{"formula": "Ru(0001) surface with a 1/4 ML p(2×2) oxygen adlayer in hcp hollow sites", "case": "surface Ru atom (bonded to 9 Ru, and to F of the adsorbate; 1.2 Å below the adsorbate-free surface's top heavy atom) beside intact adsorbed CH2F2, coverage 0.99 per nm²", "xc": "r²SCAN+rVV10", "lower end of the Ru–Ru bond-length range [Å]": 2.56, "max. Ru-Ru bond distance [Å]": 2.71, "Ru–F(ads) bond length [Å]": 2.38}